{"compound": "Bi2CuLa(102) surface", "space_group": "P4/nmm", "method": "r2SCAN+rVV10", "surface energy γ [J m⁻²]": 0.9}
{"compound": "AuCa3N(100) surface", "space_group": "Pm-3m", "method": "the study of adsorption in HSE06 (starting from r2SCAN's structures)", "DFT-HSE06 adsorption energy of atomic hydrogen [eV]": -1.10, "DFT-HSE06 adsorption energy of atomic nitrogen [eV]": -0.63, "hydrogen adsorption energy minus nitrogen adsorption energy with the HSE06 hybrid functional [eV]": -0.47}
{"compound": "Rh2RuS4", "space_group": "C2/m", "method": "r2SCAN+rVV10", "net magnetization [μB per atom]": 0.0}
{"compound": "Al2Cr4O9", "space_group": "P-3c1", "system": "ion: O, by: vacancy, directions: 1", "method": "HSE06 (on a learned potential's structures, which DFT didn't relax again where its forces were small, with any size correction from that potential's own relaxations, and in HSE06's lattice)", "remark": "here with no correction for the supercell's size", "E_m(V_O) along the lowest-barrier path (HSE06) [eV]": 1.98}
{"compound": "BiIn3Rh4", "space_group": "Im-3m", "method": "r2SCAN+rVV10", "net magnetization [μB per atom]": 0.1}
{"compound": "RuTe2Tm6", "space_group": "P-62m", "method": "r2SCAN", "E_f [eV per atom]": -0.8}
{"compound": "Li3Bi3Te2O12", "space_group": "Ia-3d", "method": "r2SCAN", "E_f [eV per atom]": -1.5}
{"compound": "Al12O17", "space_group": "Cmcm", "method": "HSE06", "theoretical smallest direct gap [eV]": 3.27}
{"compound": "C5Hf2Nb4Ti", "space_group": "P-1", "method": "a learned potential, on a structure that the potential relaxed and DFT didn't", "mean atomic volume of the structure optimised with a machine-learned potential and not with DFT [Å3/atom]": 13.03, "formation energy from a machine-learning potential on its own relaxed structure without DFT relaxation [eV per atom]": -0.779, "ML-potential decomposition energy (negative if stable, structure relaxed by the potential and not by DFT) [meV/atom]": 52}
{"compound": "Cs2Sc6S9", "space_group": "P-62m", "system": "(0001) surface", "method": "r2SCAN+rVV10", "surface energy γ [J m⁻²]": 0.3}
{"compound": "AcLiMo6S2Se6", "space_group": "P1", "system": "neutral Se-site vacancy (VSe), Se-rich", "method": "r2SCAN+rVV10", "E_form [eV]": 3.8}
{"compound": "NdCuS2", "space_group": "P21/c", "method": "HSE06", "remark": "4f levels left out", "theoretical band gap [eV]": 2.1}
{"compound": "CsSc6Te8", "space_group": "Pmma", "method": "r2SCAN", "net magnetization [μB per atom]": 0.0}
{"compound": "Ca2O8Si3", "space_group": "P2_1/c", "method": "r2SCAN", "E_ST (hole) [eV]": 1.28, "self-trapped hole (STH) level above E_v [eV]": 3.04, "O-site self-trapped hole (STH) level above the valence band edge [eV]": 3.04}
{"compound": "As2BaO8Zn2", "space_group": "P2_1/c", "system": "neutral O-site vacancy (VO), O-rich", "method": "r2SCAN", "E_form [eV]": 2.6}
{"compound": "CaMg5Ni2O8", "space_group": "I4/mmm", "method": "r2SCAN+U+rVV10, without spin-orbit coupling, averaged at 300 K, over all directions", "average effective mass of holes [mₑ]": 1.34}